Simulation summary

compound, symmetry, system, experiment, method, remark, calculated VBM–CBM gap [eV]
Cd3Hg2Zn3S8, P3m1, -, -, r²SCAN+SOC, -, 0.99
CaInAlF6, P312, -, -, HISS, -, 5.52
MgHg4Se2Te3, I-4m2, -, -, DFT-PBEsol, -, 0.00
Ti2WAl5, Pmm2, -, -, DFT-HSE06, -, 0.00
InGa3Al4Sb8, R3m, -, -, DFT-HSE06, -, 0.86
Mg2CdZnO4, Cm, ε_biax = -0.5% in the (001) plane, -, DFT (LDA), -, 1.25
Sn4SSeTe2, Pm, -, -, DFT-HSE06, -, 0.66
TiGeO4, Pmma, 2 + 2 superlattice, -, evGW0@r²SCAN, -, 4.64
CdSn2I6, C2/m, -0.5% [100] uniaxial strain, -, HISS, -, 2.44
Ti2WIn, P4/mmm, -, -, DFT-HSE06, -, 0.00
Zr2S2SeTe, Cm, -, -, rVV10, doubtful: it relaxed to a cell whose proportions differ from the given one's by over 8%, 0.24
LaTeBr, P4/nmm, -, -, GW (G0W0@HSE06), -, 1.39
V2C, R-3m, -, "VC0.5 (alloy, orthorhombic, Pbcn): band gap 0 eV (a metal, no gap)", DFT-HSE06, -, 0.00
Ta3S2, I4/mmm, -, -, r²SCAN+rVV10, -, 0.00
Na2LiSbSe4, I-4, -, -, CAM-B3LYP, -, 5.26
Ba2SrPbSe4, P2/m, +2.25% biaxial (001) strain at constant perpendicular cell length, -, evGW0@r²SCAN, -, 3.15